DFT results

## gas-phase reaction SiCl3OH → SiCl2OH + Cl
CCSD(T)//PBE0-D3(BJ) results
remark: not checked against measurements
heat of reaction, ΔH, at 298 K: 464.6 kJ/mol

## regular Si-Si bond with added 2 F near the interface of nitrided SiO2 on Si(001), located in Si, interface 1 at a distance of 1.2 Å
HISS results
remark: one site in one model; not checked against measurements
passivation energy E_pass vs. molecular F2 (EF = Ev + Eg/2 of Si, exothermic if negative): -8.18 eV
passivation reaction energy (negative if exothermic) from 2 HF, releasing H2 (Fermi level at mid-gap of Si): -2.10 eV

## amorphous SiO2 with a surface OH density of 4.1 nm⁻², loss peak (mostly the O-H stretch of OH bonded to Si) in the infrared difference spectrum (after less before, reacting groups only, field normal to the surface, 20 cm-1 line width) of the step O-H* + SiMe2(NMe2)2 → O-SiMe(NMe2)2* + CH4, 1.5 nm² per periodic cell
r²SCAN+rVV10 results
remark: such values missed their lab check in r2SCAN+rVV10; one small patch, and a learned potential made the glass; the product may have lower forms
harmonic frequency ω: 3861 1/cm

## Al/Cl co-substituted rutile TiO2 (2 Ti-site Al and 2 O-site Cl per 8 f.u.), most stable configuration found, cell and ions fully relaxed, Cm symmetry, ideal rutile axes (a ≤ b)
LDA results
remark: not checked against measurements; the cell is polar, so this may be a frozen ferroelectric's response; undoped rutile TiO2 comes out much too soft; includes local shifts around the defects
ionic polarisation using formal charges: 22.9 μC/cm²

## reaction GeCl3Br(g) + e⁻ → GeCl3⁺(g) + Br(g) + 2e⁻
B2GP-PLYP-D3(BJ)//ωB97X-D3(BJ) results
remark: not checked against measurements
thermodynamic threshold (T = 0 K): 11.65 eV

## monoclinic HfO2(-111), hydroxylated (2.3 nm⁻² terminal OH, 2.3 nm⁻² bridging OH, 2.3 nm⁻² H2O), etch step *Hf + *OH + HI(g) → *Hf-I + H2O(g) (HI turning OH into H2O), 1.31 nm² slab cell
r²SCAN+rVV10 results
length of the newly formed Hf-I bond in the product: 3.05 Å

## amorphous form of InGaZnO4, O atom (bonded to 2 In and 2 Ga; 2.35 Å from the defect) at interstitial H (charge +1; as a hydroxyl; nearest metals Ga at 2.4 Å, Zn at 2.4 Å, Zn at 2.5 Å, Zn at 2.8 Å and Ga at 2.9 Å)
r2SCAN results
remark: not checked against measurements; a learned potential made the glass; without the cell's charged background, about 0.2 eV higher per unit of positive charge; with the core hole its sign may differ
initial-state ΔBE(O 1s) vs. the O mean in the defect-free film: -0.20 eV
O 1s BE shift (initial state only, same atom, defective minus pristine): -0.03 eV

## NiAs-type RhTe, cell and coordinates from the r²SCAN meta-GGA
PBEsol results
mean Fermi velocity vF: 6.77 ×10⁵ m/s